Calculated properties

Formula; Space group; Theory; Average net Bader charge per Rb atom [e]; Average net Bader charge per Tl atom [e]; Average net Bader charge per Se atom [e]
TlRbSe₅; #8; r2SCAN+rVV10; 0.80; 0.57; -0.27